First-principles data

According to r2SCAN, the (11-20) surface of ordered In₀.₂₅Al₀.₇₅As (space group P3m1) (8.2 Å film) has an EA of 3.66 eV. According to r2SCAN+D3(BJ)-ATM, the (111) surface of Rb₂PdF₆ (space group Fm-3m) (9.9 Å film) has an EA of 4.52 eV. According to r2SCAN, the (001) surface of SrAg2GeS4 (space group I222) (11.4 Å film) has an EA of 3.69 eV. According to HSE06, the (11-20) surface of K₄ZnSb₂ (space group R-3m) (8.9 Å film) has an EA of 2.45 eV. At the PBEsol level, a neutral vacancy on the selenium sublattice (next to 3 Bi) in a sheet of BiAsSe₃ (45-atom cell) (remark: doubtful) shows an EA of 4.85 eV. According to r2SCAN+rVV10, the (11-20) surface of InMnGaF6 (space group P312) (5.4 Å film) has an EA of 2.38 eV. At the SG4 level, the (11-20) surface of In₅NAs₃Sb (space group R3m) (6.3 Å film) shows an EA of 4.22 eV. At the r2SCAN level, the (110) surface of BiAsSe (space group Pnma) (3.5 Å film) shows an EA of 4.63 eV. At the r2SCAN level, an ultrathin sheet of InGa₅Te₃Se₃ (remark: doubtful) shows an EA of 3.52 eV. At the HISS level, the (100) surface of Sr₂MnO₃Cl (space group P4/nmm) (3.9 Å film) (remark: doubtful: this k-mesh is coarse for a metal) shows an EA of 3.36 eV. According to HSEsol, the (10-10) surface of In3P2As (space group P63mc) (7.3 Å film) has an EA of 3.84 eV. According to r2SCAN+D3(BJ)-ATM, an ultrathin sheet of ScOI has an EA of 3.69 eV. According to HISS, the (010) surface of BaCoO₃ (space group Cmcm) (9.6 Å film) has an EA of 2.49 eV. According to HSEsol, an ultrathin sheet of ordered PtS₀.₅Se₁.₅ (space group Cm) (2 layers) (remark: doubtful: this k-mesh is coarse for a metal) has an EA of 4.85 eV. According to r2SCAN, the (100) surface of Ca2ZnNAs (space group P21/m) (19.0 Å film) has an EA of 1.48 eV. According to HISS, the (11-20) surface of CdZn3S4 (space group R3m) (9.6 Å film) has an EA of 3.37 eV. At the HSE06+D3(BJ) level, an ultrathin sheet of ordered Hf₀.₅Zr₀.₅STe (space group Cm) (2 layers) shows an EA of 4.87 eV. At the sX-LDA level, the (001) surface of RhSbS (space group P213) (9.0 Å film) shows an EA of 4.92 eV. At the PBEsol level, the (100) surface of Cd3Zn2SeTe4 (space group I-4m2) (6.6 Å film) shows an EA of 4.00 eV. At the TASK level, the (110) surface of Mg₂ZnN₂ (space group I4/mmm) (13.3 Å film) shows an EA of 2.53 eV. At the HSE12s level, an ultrathin sheet of ordered W₀.₆Mo₀.₄S₂ shows an EA of 4.06 eV. According to optB88-vdW, a neutral vacancy on the carbon sublattice in a sheet of NiCuC₄N₄ (20-atom cell) has an EA of 6.08 eV. According to r2SCAN, the (11-20) surface of CuHfNS (space group R-3m) (9.0 Å film) has an EA of 4.06 eV. At the HSE06 level, the (010) surface of In₃BAs₂Sb₂ (space group Cm) (10.5 Å film) shows an EA of 3.87 eV. According to r2SCAN, the (100) surface of K2HOBr (space group P21/m) (6.3 Å film) has an EA of 0.72 eV. According to PBEsol, the (100) surface of InGa₂As₃ (space group C2) (6.1 Å film) has an EA of 4.62 eV. According to r2SCAN, the (010) surface of ordered In₀.₂Al₀.₈P₀.₂As₀.₈ (space group Cm) (6.1 Å film) has an EA of 4.85 eV. According to HISS, the (100) surface of TlNbOF₄ (space group C2) (4.6 Å film) has an EA of 3.55 eV. At the r2SCAN level, the (010) surface of Sr₂ScBiO₆ (space group P2₁/c) (5.8 Å film) shows an EA of 3.50 eV. According to PBEsol, the (001) surface of NdAsO4 (space group I41/a) (5.7 Å film) has an EA of 5.34 eV. According to r2SCAN, the (001) surface of NiWO₄ (space group P2₁/c) (10.0 Å film) has an EA of 5.07 eV. According to PBEsol, the (100) surface of Ag2HgSiSe4 (space group I-42m) (5.8 Å film) has an EA of 4.47 eV.